First-principles data

one Mn atom on free-standing monolayer h-BN with a single N vacancy
functional: rev-vdW-DF2 on r2SCAN+rVV10 geometries
remark: the same calculation in r2SCAN+rVV10 missed its lab check; the top is a crossing of two electronic states
ETS (through-sheet penetration, free atom = 0): -0.20 eV
transition-state energy for passing through the sheet, relative to an adatom on the pristine sheet: -0.04 eV

Rh(C2H4)2Cp adsorbed on Rh(111) precovered with 1.3 (Cp) per nm², in-plane cell area 1.57 nm²
functional: rev-vdW-DF2
net charge of the adsorbed species by Bader analysis: -0.03 e
ΔΦ_ads: -0.53 eV
top harmonic vibrational frequency of the adsorbed species: 3109 cm⁻¹

4H-SiC (P63mc), Li on C's site, 4H polytype, quasi-cubic (k) C site, charge +3, Li relaxed off the site, like an interstitial beside a vacancy, no free-carrier scattering, 1e20 defects/cm³, averaged over directions
functional: HSE06 (partly with r2SCAN force constants) + T-matrix and Boltzmann transport
remark: the same calculation in r2SCAN missed its lab check on dopants that give free carriers; the defect's scattering is probably a little low; from a small supercell, whose images affect the defect strongly
lattice thermal conductivity reduction at room temperature: 63 %
defect-induced thermal resistivity at room temperature: 3.6 m K/kW

amorphous SiO2 with 4.1 Si-CH3 per nm², F atom (in C5H2F6O2; bonded to C; one of 6 alike) of reacted hexafluoroacetylacetone (enol) (turned into C6H5F6O2 (with CH3 from the slab, on Si)), coverage 0.69 per nm²
functional: r2SCAN ΔSCF on r2SCAN+rVV10 geometries
remark: its lab check passed, but had no case like this; one small patch, and a learned potential made the glass; other products may be lower
F 1s core-electron binding energy (CEBE) from the adsorbate-free substrate's vacuum level on a scale anchored to one measured line: 693.14 eV

α-PbO2-type TiO2 supercell of 8 formula units with 1 Ti replaced by Y and another 1 by V, minimum-energy configuration among those examined, at zero applied stress
functional: HSE06 on r2SCAN+rVV10 geometries
remark: the same calculation in r2SCAN+rVV10 missed its lab check; functionals give different forms of the rutile cell; the α-PbO2-type cell is partly reconstructed; these methods wrongly put other TiO2 phases below rutile; the α-PbO2-type cell's phonons weren't tested
energy difference ΔE relative to the rutile structure: -26.3 meV per formula unit

clean (100)-oriented TiN surface, reaction [C5H7O2]* + Mo(PhEt)2 → [C5H7O2]Mo(PhEt)* + PhEt (Mo(PhEt)2 = bis(ethylbenzene)molybdenum) at a full inhibitor layer of acetylacetone (enol) (bound by Hacac → C5H7O2* + ½ H2; 3.4 per nm²), A = 1.78 nm² per cell
functional: rev-vdW-DF2//r2SCAN+rVV10
remark: not checked against measurements; a higher saddle may lie on the way; from a constrained structure, not a true saddle
TS energy relative to separated reactants: 3.91 eV
activation barrier from the adsorbed state: 4.50 eV

C11b MoSi2(110) / 1 atomic plane of rock-salt TiN(001) / C11b MoSi2(110) junction, stack listed bottom to top, 6:12:6 surface unit cells, maximum strain 2.5%, twist between close-packed rows of successive crystals 3° then 3°
functional: r²SCAN
remark: an idealized interface; a layer is distorted or partly rebuilt
sum of net atomic Bader charges in the bottom MoSi2 per unit area: 0.0 e/nm²
net Bader charge per unit area of the TiN: -0.5 e/nm²
net Bader charge per unit area of the upper MoSi2: 0.5 e/nm²

hydroxylated (-111) face of monoclinic-phase ZrO2 with bridge-bonded OH at an areal density of 4.5 nm⁻², band of the O-H stretch of weakly hydrogen-bonded OH bonded to two Zr (one mode per cell) at the reacting site after the step O-H* + HfCl4 → O-HfCl3* + HCl, in-plane cell area of 1.3 nm²
functional: r2SCAN+rVV10
remark: not checked against measurements; the product may have lower forms
IR band intensity per simulation cell (electric field along the surface normal): 46 km/mol

amorphous Ga2O3, Ga atom (neighbours O at 1.89, 1.90, 1.93, 1.96 and 1.99 Å; nearest metal Ga at 2.94 Å; 4.72 Å from the defect) at an O vacancy (charge +1; the missing O was bonded to 3 Ga; nearest metals Ga at 1.7 Å, Ga at 1.9 Å, Ga at 2.5 Å, Ga at 3.0 Å and Ga at 3.5 Å)
functional: r²SCAN
remark: not checked against measurements; a learned potential made the glass; this method's Ga and In couplings were 30 to 70% too small in two measured radicals; the isotropic part lacks core polarization; this form is never the stable one in HSE06
isotropic hyperfine coupling a_iso of gallium-69: 60.6 MHz
smallest-magnitude principal component of the ⁶⁹Ga HFC tensor: 57.0 MHz
principal ⁶⁹Ga hyperfine coupling constant of intermediate magnitude: 57.7 MHz
⁶⁹Ga hyperfine principal value (largest in magnitude): 67.0 MHz

neutral complex [WO2(C9H6NO)(OH)(H2O)] in water, distorted octahedral, singlet, ligand bound by 1 phenolic O and 1 ring N; ligand, in any protonation state: 8-hydroxyquinolinate
functional: ωB97M-V/SMD//B3LYP-D4 with no outer waters
E_HOMO: -8.368 eV
energy of the lowest unoccupied molecular orbital (which may be diffuse): -0.250 eV
gas-to-solution transfer energy (continuum solvent model): -132.1 kJ mol⁻¹
molecular dipole moment: 16.14 D

clean Ru(0001) surface, reaction EtI → C2H4* + I* + H* (in which further bonds part too; EtI = iodoethane), A = 1.01 nm² per cell
functional: r2SCAN+rVV10
remark: a structure isn't fully relaxed; its electronic state is in doubt
q_Bader of the reacting Ru atom at the transition state: -0.03 e
q_Bader of the reacting C atom at the transition state: 0.02 e
q_Bader of the reacting H atom at the transition state: -0.03 e

EtSH adsorbed on Si(100)-(2×1), with one F on each dimer atom, coverage 0.85 × 10¹⁴ cm⁻², molecular state
functional: HSE06-D3//r2SCAN+rVV10
remark: not checked against measurements
energy of adsorption, negative when adsorption is favorable: -0.42 eV

polar orthorhombic HfO2 (space group 29) with cation-site Sb at 18.8% and compensating O vacancies on 4.69% of the O sublattice, cell and ions relaxed to zero stress, single Hf26Sb6O61 SQS cell, single-domain state, 1 along the long axis, 3 along P measured from the fluorite phase
functional: r2SCAN+rVV10
remark: not checked against measurements
elastic modulus C44: 82 GPa
elastic modulus C55: 52 GPa
elastic modulus C66: 100 GPa

wurtzite-structure GaN with 16.7% of its cation sites occupied by Y, (0001) film with εxx = εyy = +1% in the film plane, one Ga40Y8N48 SQS supercell, all dipoles reversed together via the layered hexagonal structure
functional: r²SCAN
switched charge density along c divided by two (Ps): 115.6 μC cm⁻²

CH2C(CH)O(ads) → CHCO(ads) + CH2(ads) on Cu(111)
functional: optB88-vdW//rev-vdW-DF2
remark: not checked against measurements
ΔEr (each adsorbed species calculated separately): 0.51 eV

tetragonal (P42/nmc) Hf0.5Zr0.5O2 with La on 12.5% of the cation sites and compensating vacancies on 3.12% of the O sites, clamped to the polar phase's (111) plane at 0% biaxial strain, in its own lowest orientation, one quasi-random Hf14Zr14La4O62 cell
functional: r2SCAN+rVV10
remark: the tetragonal cell is distorted, and is tetragonal only on average
volume per cation site: 34.61 Å3
average in-plane stress (positive = tensile, negative = compressive): 0.7 GPa